DD-PBE0 run on GaAl4As2Sb3 (space group I-4m2) finished: computed lowest direct band-gap energy E_dir = 1.392 eV
r2SCAN run on Mg4NiRhRu2Sb4 (space group I222) (remark: doubtful: it includes the strain energy of another functional's geometry) finished: heat of formation = -0.4 eV atom⁻¹